amorphous SiO2 with 4.1×10¹⁴ OH/cm², reaction O-[C5H15N2Si]* + Hf(NMe2)4 → O-Hf(NMe2)3* + [C5H15N2Si]NMe2 (Hf(NMe2)4 = tetrakis(dimethylamido)hafnium) at a full inhibitor layer of tris(dimethylamino)(methyl)silane (bound by SiMe(NMe2)3 + H* → SiC5H15N2* + C2H7N; 1.4 per nm²), less one molecule per cell,, 1.45 nm² supercell by r²SCAN+rVV10 (remark: one patch of a glass that a learned potential made; the slab has a lower form) => length of the reacting Si–N bond in the transition-state structure 2.45 Å, length of the reacting Hf–O bond in the transition-state structure 4.02 Å, length of the reacting Si–O bond in the transition-state structure 1.66 Å, length of the reacting Hf–N bond in the transition-state structure 2.16 Å